DFT results

O-site vacancy in a low-density amorphous InGaZnO₄ model (4.75 g/cm³), 168-atom sample no. 8, Fermi level at the conduction band minimum, against ½O2 by r2SCAN (remark: a learned potential made the glass; not checked against measurements) => defect formation energy at the lowest-energy site, q = 0 2.70 eV